First-principles data

crystal	case	theory	remark	energy of reaction with all species adsorbed separately [eV]
reaction Ru(EtCp)(dmpd)* → Ru(CH3C(CH)CHC(CH2)CH3)(EtCp)* + H* on Ru(10-15)	dmpd: 2,4-dimethylpentadienyl	optB88-vdW//rev-vdW-DF2	this method puts whole depositions too far uphill	-1.31
bimolecular surface reaction of Zn(C2H5)2F and MoOF3 adsorbates to MoO(C2H5)F3 and Zn(C2H5)F adsorbates on the (110) face of molybdenum	-	optB88-vdW//rev-vdW-DF2	this method puts whole depositions too far uphill; a bond is so stretched that an adsorbate may be little more than its pieces	0.04